When a phosphorene/Bi₂Te₂Se heterobilayer is calculated with r2SCAN+rVV10, the binding energy per unit area is 16.9 meV/Å², the interfacial distance is 3.53 Å and the interfacial dipole is 0.0542 eV.
When a CaI₂/MoSSe heterobilayer is calculated with r2SCAN+rVV10, the binding energy per unit area is 11.4 meV/Å², the interfacial distance is 3.71 Å and the interfacial dipole is -0.0751 eV.
We ran r2SCAN+rVV10 on MoSe2 on BiBrTe and found that its binding energy per unit area is 14.0 meV/Å², its interfacial distance is 3.62 Å and its interfacial dipole is 0.0149 eV.
We ran r2SCAN+rVV10 on MoSi2N4 on WTe2 and found that its binding energy per unit area is 19.0 meV/Å², its interfacial distance is 3.60 Å and its interfacial dipole is -0.137 eV.
We ran r2SCAN+rVV10 on a ZrSe₂/HfSeS heterobilayer and found that its binding energy per unit area is 13.6 meV/Å², its interfacial distance is 3.37 Å and its interfacial dipole is 0.0319 eV.
When a GeS/PdS₂ heterobilayer is calculated with r2SCAN+rVV10, the binding energy per unit area is 18.4 meV/Å², the interfacial distance is 3.09 Å and the interfacial dipole is -0.0155 eV.
When an antimonene/SnS₂ heterobilayer is calculated with r2SCAN+rVV10 (remark: unreliable, as it has next to no gap), the binding energy per unit area is 11.5 meV/Å², the interfacial distance is 3.61 Å and the interfacial dipole is -0.0517 eV.
We ran r2SCAN+rVV10 on a WSi₂N₄/WSe₂ heterobilayer and found that its binding energy per unit area is 19.3 meV/Å², its interfacial distance is 3.38 Å and its interfacial dipole is -0.141 eV.
When PtTeS on MoS2 is calculated with r2SCAN+rVV10, the binding energy per unit area is 16.2 meV/Å², the interfacial distance is 3.38 Å and the interfacial dipole is 0.0879 eV.
When PtSeS on Mo0.25W0.75Se2 is calculated with r2SCAN+rVV10, the binding energy per unit area is 16.2 meV/Å², the interfacial distance is 3.42 Å and the interfacial dipole is 0.151 eV.
We ran r2SCAN+rVV10 on MgCl2 on WTeSe and found that its binding energy per unit area is 11.9 meV/Å², its interfacial distance is 3.47 Å and its interfacial dipole is -0.114 eV.
We ran r2SCAN+rVV10 on an AlOCl/In2Se3-tet heterobilayer and found that its binding energy per unit area is 10.4 meV/Å², its interfacial distance is 3.44 Å and its interfacial dipole is -0.0834 eV.